Simulation summary

When Ga3ZrO6 in R-3m is calculated with r2SCAN, the volume is 12.7 Å³ per atom.